DFT results

| Compound | System | Theory | Remark | Result |
|---|---|---|---|---|
| bare Ru(0001) | reaction Ru(tmm)(CO)3 → Ru(tmm)(CO)2* + CO* (Ru(tmm)(CO)3 = tricarbonyl(trimethylenemethane)ruthenium) at a full inhibitor layer of benzenethiol (bound by PhSH → C6H5S* + ½ H2; 1.9 per nm²), 1.57 nm² cell | r2SCAN+rVV10 | the inhibitors move aside, over an unknown barrier | q_Bader of the reacting C atom at the transition state 0.55 e |
| pristine (100) surface of TiN | reaction AlHMe2 → C2H6Al* + H* (by C-H scission, on the surface's metal atoms; AlHMe2 = hydridodimethylaluminium) at a full inhibitor layer of aniline (bound by aniline → C6H6N* + ½ H2; 4.5 per nm²), 1.78 nm² cell | r2SCAN+rVV10 | an unconfirmed saddle | q_Bader of the reacting C atom at the transition state -1.11 e; q_Bader of the reacting H atom at the transition state -0.22 e |
| bare (110) face of tungsten | reaction C2F3O* + H2O → C2HF3O + OH* at a full inhibitor layer of CF3COOH (bound by CF3COOH → C2OF3* + O* + ½ H2; 3.4 per nm²), 1.48 nm² cell | r2SCAN+rVV10 | - | q_Bader of the reacting C atom at the transition state -0.23 e; q_Bader of the reacting H atom at the transition state 0.49 e |